LiNa3NiO12Sn4 [P2/m] | HSE06 | computed minimum vertical gap between the valence and conduction bands: 2.76 eV
Al2GeSe2 [P-3m1] | HSE06+D3 | average volume per atom: 23.6 A^3/atom
Sn3Te6Y2 [C2/m] | r2SCAN+rVV10 | magnetic moment: 0.00 μB per atom
BiC8Hf4Sc6 [P2/m] | r2SCAN | mass per unit volume: 7.27 g cm⁻³ | energy relative to the most stable decomposition products: 14 meV/atom | cohesive energy per atom: 6.78 eV atom⁻¹ | D(EF): 0.16 per eV per atom
Ba2O12Re2W [P-1] | r2SCAN | heat of formation: -2.41 eV atom⁻¹
Ni2ScZr2 [C2/m], N_i | r2SCAN | binding energy of a single interstitial N atom: 4.20 eV | volume change on inserting one N atom: 0.2 Å3 | change in total magnetic moment of the cell on adding one N atom: 0.00 μB
indium(I) tetrafluoroborate (InBF4) [Pnma] | HSE06 | computed minimum vertical gap between the valence and conduction bands: 5.29 eV | computed Eg^SOC: 5.24 eV
PbCe8Cu2O20 [I41/a] | r2SCAN (remark: the magnetic order is undecided) | magnetic moment: 0.00 μB per atom
Chevrel-phase Mo3S4, V_S×, S-rich chemical potentials | r2SCAN | E_f: 2.74 eV
Ca3Pd2RhSr3 [P-6], (10-11) surface | r2SCAN | surface energy σ: 0.62 J/m²
Co4WZr [F-43m] | r2SCAN | computed band-gap energy: 0.00 eV
Cu2HgSSe3Si [Cm] | HSE06 | computed minimum vertical gap between the valence and conduction bands: 1.08 eV